{"formula": "CrSi2-type TaGe2(0001) surface", "case": "slab thickness = 9.0 Å", "xc": "PBEsol", "electron work function [eV]": 4.40}
{"formula": "cubic BP(110) surface", "case": "slab thickness = 8.0 Å", "xc": "LDA", "valence band maximum below the vacuum level [eV]": 5.86}
{"formula": "In2S3(10-11) surface", "sg": "R-3c", "case": "slab thickness = 5.5 Å", "xc": "HSE06@PBE", "E_vac − E_CBM [eV]": 4.51}
{"formula": "boron subarsenide (B6As)", "case": "point defect B_As^×, supercell size: 28 atoms, chemical potential limit: As-rich", "xc": "WC", "remark": "doubtful: it includes the strain energy of another functional's geometry", "formation energy [eV]": 4.16}